Cu_Cd (site 3 of 3) in MgCd5S6 (No. 146) (substituted fraction x = 1/20) was studied in PBEsol+D3(BJ), where its net spin moment of the cell equals 1 μB and its largest spin moment on one atom equals 0.333 μB.